{"compound": "unpassivated germanium (100) in the p(2×2) tilted-dimer structure", "system": "surface Ge atom (bonded to 3 Ge, and to Cl of the adsorbate; 0.6 Å below the adsorbate-free surface's top heavy atom; one of 2 alike) beside the adsorbed product of the step ZrCl4 → ZrCl3* + Cl*, at a coverage of 0.78/nm²", "method": "r2SCAN+rVV10", "remark": "the product may have lower forms", "shortest bond length Ge-Ge [Å]": 2.45, "longest bond length Ge-Ge [Å]": 2.49, "bond length Ge-Cl (to the adsorbate) [Å]": 2.38}